At the LDA level, CuAuCdSnTe4 [I-4] shows a formation enthalpy of -0.14 eV/atom.

According to PBEsol+DMFT, ScTi2RuN [I4/mcm] has a maximum dynamically screened moment of a d shell in the paramagnetic state of 0.155 Bohr magnetons, a largest equal-time local magnetic moment of any d shell of 1.555 Bohr magnetons and a mass enhancement m*/m of 1.174.

According to r2SCAN+rVV10, BeCu2GeS4 [I-42m] has a calculated energy band gap of 0.70 eV.

According to PBEsol, Ru2Ni4AlGe5 [I4/mmm] has a density of states N(E) averaged over approximately E_F ± 0.4 eV of 0.416 states/eV per atom, an isotropic shear modulus μ (Hill approximation) of 52.00 GPa, a Young's modulus E in the Hill approximation of 142.7 GPa, a maximum zone-centre vibrational frequency of the computational cell of 311.9 cm⁻¹, a Voigt-Reuss-Hill Poisson ratio ν_VRH of 0.372 and an isotropic aggregate V_P of 5.310 km s⁻¹.

At the PBEsol level, KNa2As [R3m] (on the lattice of KNa2P) shows a density of states N(E) averaged over approximately E_F ± 0.2 eV of 0.150 states/eV per atom and a mean Fermi velocity ⟨v_F⟩ of 1.437 10⁵ m/s.

According to optB88-vdW, CaLaRuNi [Amm2] has a density of states N(E) averaged over approximately E_F ± 0.2 eV of 1.048 states/eV per atom and a mean Fermi velocity ⟨v_F⟩ of 2.084 10⁵ m/s.

At the vdW-DF3-opt2 level, CuPt-ordered Ga0.5Al0.5As shows a calculated energy band gap of 0.61 eV.

According to GFN1-xTB (tight binding), tetragonal silver cadmium iodide [I-42m] ((100) biaxial strain, ε = -2.4%) has an energy difference ΔE with respect to the unstrained lattice of 2.202 meV/atom and a direction-averaged in-plane stress σ_ip (positive for tension) of -0.406 GPa.

At the RPA@r2SCAN level, WMoIrCo [Pmmm] shows a formation enthalpy of -0.09 eV/atom.

At the PET-OMAD-S (machine-learned potential) level, ordered Mg0.5Cd0.25Hg0.25S0.5Se0.5 [Pmm2] shows a polycrystalline transverse sound velocity of 1.753 km s⁻¹ and a Debye characteristic temperature from elastic data of 200.2 K.

At the AM05 level, PdNi2AgSn2 [Cmmm] (under biaxial strain of +2.4% in the (100) plane, other dimensions fixed) shows a density of states N(E) averaged over approximately E_F ± 0.2 eV of 0.530 states/eV per atom, an energy difference ΔE with respect to the unstrained lattice of 15.55 meV/atom and a direction-averaged in-plane stress σ_ip (positive for tension) of 5.683 GPa.

At the PBEsol level, In2AlAs3 [Cmc21] shows an atomic volume of 26.2 Å3/atom.

At the HSE06 level, AlB5P5As [Pm] shows a calculated energy band gap of 0.51 eV.

According to PET-MAD-S 1.6 (machine-learned potential), ordered RuGe0.2Si0.8 [P4/mmm] has an atomic volume of 12.6 Å3/atom.

According to PET-OMAD-S (machine-learned potential), Al6PAs4Sb [P3m1] has a bulk modulus B of 66 GPa.

According to SevenNet-0 (machine-learned potential), LiTi2IO6 [R3] (remark: without LO-TO splitting) has a highest-frequency Γ mode without LO–TO splitting of 737 cm⁻¹.

According to PBEsol, B4P2AsSb [Amm2] (remark: doubtful) has a m_e* of 0.32 m_e.

According to r²SCAN, Sc4AsSb2Bi [P2/m] (-3.6% biaxial strain in the (001) plane) has a lattice constant a of 6.857 angstrom, a cell parameter along the b axis of 3.953 angstrom, a c lattice constant of 7.334 angstrom, a calculated density of 6.217 g cm⁻³, an average nearest-neighbor distance of 2.828 angstrom and a shortest Sb nearest-neighbour distance of 2.841 angstrom.

According to LDA (VWN), Si7C [P-4m2] ((110) biaxial strain, ε = -2.4%) has a density of states N(E) averaged over approximately E_F ± 0.2 eV of 0.054 states/eV per atom.

At the MACE-MPA-0 (machine-learned potential) level, BaNi2Si2N [I4/mmm] shows a lowest Γ-point phonon frequency excluding acoustic modes (imaginary reported as negative) of 106.6 cm⁻¹.

According to PBEsol, Ag2CdGeS4 [I-4] (+2.25% biaxial strain in the (001) plane, other dimensions held) has a lowest Γ-point phonon frequency excluding acoustic modes (imaginary reported as negative) of 34.85 cm⁻¹.

According to BLYP, CuBC4N4 [P-43m] (-4.5% uniaxial strain along [001]) has an energy difference ΔE with respect to the unstrained lattice of 1.664 meV/atom and an applied uniaxial stress (σ > 0 for tension) of -0.672 GPa.

At the PET-OMAD-S+D3(BJ) (machine-learned potential) level, ordered Al0.5Ga0.5N [P4/mmm] (3/3 SL) shows a Tr(κ_L)/3 at 300 K of 17.88 W m-1 K-1, a κ_lat ⊥ c at 300 K of 19.31 W m-1 K-1, a κ_ph ∥ c at 300 K of 15.01 W m-1 K-1 and a mean phonon thermal conductivity κ_ph at 300 K, excluding phonon-isotope scattering of 17.98 W m-1 K-1.

According to PBEsol, Gd6Ga2CO [Fm-3m] has a formation enthalpy of -0.99 eV/atom.